Simulation summary

| compound | space group | case | functional | remark | result |
|---|---|---|---|---|---|
| transition state of the gas-phase protolysis MoH2Cp2 + HBr → MoHCp2Br + H2 | - | singlet path | ωB97X-D3(BJ) | - | length of the breaking Mo–H bond 2.38 angstrom; Mo–H Mayer BO (bond being broken) 0.18; length of the breaking H–Br bond 2.41 angstrom; H–Br Mayer BO (bond being broken) 0.04; forming Mo–Br bond length 3.31 angstrom; Mayer bond order of the developing molybdenum–bromine bond 0.35 |
| amorphous In-Ga-Zn oxide (In:Ga:Zn = 2:3:1) | - | O atom (neighbours Ga at 1.92 Å (which has 5 O), In at 2.13 Å (6 O), In at 2.19 Å (6 O), Zn at 2.36 Å (5 O)), defect-free, quenched sample 5, rearranged to a lower form, 1 eV broadening, energy scale calibrated to ZnO's measured peak | r2SCAN with a full core hole | not checked against measurements; a learned potential made the glass | O K-edge XANES peak height (absolute cross section, peak 1 of 4) 1.11 Mb; oxygen K-edge photoabsorption cross section at peak 2 of 4 0.62 Mb; oxygen K-edge X-ray absorption cross section at peak 3 of 4 0.59 Mb; oxygen K-edge X-ray absorption cross section at peak 4 of 4 0.42 Mb |
| unmodified ZrN (100) surface | - | ordered monolayer of the carboxylic acid C19H38O2 (R-COOH → RCOO* + ½ H2, R = octadecyl), 3.18 molecules per nm², 1 per cell | r2SCAN+rVV10 on rev-vdW-DF2 geometries | not checked against measurements | ΔE_rxn per molecule (vs uncoated surface + gas, negative if favourable) -4.56 eV; work function of the surface without the monolayer 2.28 eV |
| an O vacancy near the interface of amorphous HfO2 on monolayer WSe2 | - | 3.2 Å into the amorphous HfO2 from interface 1, at a site bonded to 3 Hf, Fermi level at the VBM of monolayer WSe2, against O2 molecules | r2SCAN+rVV10 | one site in one model; a nearby site is lower; a lower state of another sort isn't counted; the defect moves or rebonds away from this site; a lower structure may be missing; not checked against measurements | E^f (q = +2) 3.53 eV |
| CMo2 | #60 | Mn_i migration, axes a < c < b | r²SCAN | - | Bader charge of Mn in the lowest-energy configuration 0.07 e; magnetic moment of the manganese atom in the minimum-energy configuration 1.83 Bohr magnetons; relaxation volume Ω_rel of the lowest-energy state 12.4 Å3; minimum Mn-C distance in the ground state 2.17 angstrom; minimum Mn-Mo distance in the ground state 2.33 angstrom |
| FeF3(01-12) at its fivefold site | - | top Fe atom (originally bonded to 5 F) carrying 1 Br (the surface has 1 F fewer), 1.33 nm² cell | r2SCAN+rVV10 | a state may be metastable | Bader partial charge on the iron atom 2.02 e; outward relaxation of the Fe atom 0.14 angstrom; shortest iron–surface bond length 1.90 angstrom; number of remaining Fe–surface bonds 5 |
| ZnSe (space group F-43m) doped with 6.9×10²⁰ cm⁻³ As occupying 3.12% of the Se sublattice | - | periodic array of neutral dopants, at the undoped r2SCAN lattice, no spin-orbit coupling | LAK on r2SCAN geometries | the same calculation in HSE06 missed its lab check | upward shift of the absorption onset energy 0.056 eV |
| additional palladium atom in the amorphous WN matrix | - | relaxed from the largest voids, mean over sites | r²SCAN | this method missed its lab check; a learned potential made the glass; an estimate, as the glass settled further at some sites; the glass settled further at some sites; other atoms move most in some hops; single hops understate the barrier to diffusion | E_sol(TS) of the lowest-barrier hop, ref. bulk Pd 2.41 eV |